First-principles data

Crystal  Case  Functional  Remark  Initial-state chemical shift of the Zn 1s binding energy from its mean in the defect-free film [eV]  Change in the atom's initial-state Zn 1s binding energy on introducing the defect [eV]
a-InGaZnO4 (low density, 4.75 g/cc)  Zn atom (bonded to 3 O; 2.52 Å from the defect) at interstitial H (charge -1; as a hydroxyl; nearest metals Zn at 2.5 Å, Zn at 2.5 Å, Zn at 3.2 Å, Ga at 3.6 Å and In at 3.6 Å)  DFT (r2SCAN)  not checked against measurements; a learned potential made the glass; metals trap two of the electrons, and in HSE06 such forms are almost never as stable as charge +1; without the cell's charged background, about 0.2 eV higher per unit of positive charge; with the core hole its sign may differ  0.11  -0.13